Calculated properties

When oxygen on a monolayer of Al on Mo on Al(111) at +2% strain is calculated with HSE06 (our DFT code, free layers: 4, k points: 12, layers: 7), the adsorption energy of oxygen at a coverage of 1/4 ML is -4.26 eV and the change in work function at a coverage of 1/4 monolayer is 0.04 eV.
When oxygen adsorbed on Re(0001) is calculated with r²SCAN (VASP, free layers: 2, k points: 12, layers: 4), the adsorption energy of oxygen at a coverage of 1/4 ML is -3.72 eV, the differential Ead of O (θ from 1/4 to 1/2 ML) is -3.58 eV and the incremental adsorption energy of O from 1/2 to 1 ML coverage is -3.14 eV.
We ran HSE06 (VASP) on oxygen adsorbed on Co(0001) strained by -4.5% and found that its adsorption energy of oxygen at a coverage of 1/4 ML is -2.86 eV, its differential Ead of O (θ from 1/4 to 1/2 ML) is -0.33 eV and its change in work function at a coverage of 1/4 monolayer is 0.38 eV.